Compound & Space group & Method & Result \\
\hline
C$_9$H$_9$NNaO$_7$PS & P$\bar{1}$ & r2SCAN+rVV10 & abs(C$_Q$) for S 38.8 MHz; S NQR frequency ν$_{NQR}$ (highest line) 21.3 MHz \\
PdSeS & P3m1 & r2SCAN+rVV10 & interband contribution to ε$_2$ at 3 eV 10; interband contribution to ε$_2$ at 5 eV 3.1 \\
lanthanum zinc indium silicide La$_2$Zn$_4$InSi$_3$ & P$\bar{4}$m2 & DFT-r2SCAN & density of electronic states at ε$_F$ 0.28 per eV per atom \\
Sc4GaSiN2 & P-6m2 & DFT-r2SCAN & R(450 nm) 48 %; R(550 nm) 53 %; R(633 nm) 53 %; R(650 nm) 53 % \\
SmO$_2$H & P2$_1$/m & DFT-r2SCAN & electron effective mass along b 0.40 m_e; m$_e$* at 2° from the (100) plane normal 0.51 m_e; electron m* at 2° relative to the c axis 0.59 m_e \\
manganese nickel copper antimonide Mn$_2$NiCuSb$_2$ & R3m & DFT-r2SCAN & density of electronic states at ε$_F$ 0.17 per eV per atom \\
PbGe$_2$I$_6$ & R$\bar{3}$m & r2SCAN+rVV10 shifted to the HSE06 gap & refractive index in the long-wavelength limit 2.68; high-frequency dielectric constant ε$_∞$ 7.19; refractive index n (λ = 589 nm) 2.96; zero-frequency electronic birefringence Δn(0) 0.085; 589 nm birefringence 0.142; photon energy at which the direct absorption coefficient reaches 1 μm⁻¹ 2.83 eV \\
MnSbSe$_2$Cl & C2/m & r2SCAN+rVV10 & VB1–VB2 splitting in the spin channel of the VBM 0.03 eV \\
rubidium gallium zirconium chloride RbGaZrCl$_6$ & P$\bar{3}$1c & r2SCAN+rVV10 & energy spacing of the two uppermost valence bands 0.00 eV \\
BaPb2Sn3Se6 & C2/m & r2SCAN+rVV10 & main component V$_{zz}$ of the EFG tensor at Ba -4.61 ×10²¹ V/m²; EFG asymmetry parameter η at the Ba site 0.92; abs(C$_Q$) for Ba 26.3 MHz; Ba NQR frequency ν$_{NQR}$ (highest line) 14.9 MHz; main component V$_{zz}$ of the EFG tensor at Pb -5.25 ×10²¹ V/m²; EFG asymmetry parameter η at the Pb site 0.09 \\
NaFeGe2O6 & C2/c & r2SCAN+U & theoretical E$_{gap}$ 3.1 eV \\
manganese iron aluminum carbide Mn$_2$Fe$_4$Al$_2$C & P4/mmm & DFT-r2SCAN & magnetization 1.70 T; P(E$_F$) -37 % \\